Calculations on Ti at the Cr position (8-fold site) in hexagonal Cr5BSi3 in P6_3/mcm (1 in every 20 substituted) with SevenNet-0 (machine-learned potential) yield a ΔE_sub of -0.86 eV. Calculations on hexagonal LaPdPb in P-62m with SevenNet-l3i5 (machine-learned potential) yield a formation energy per atom of -0.79 eV per atom.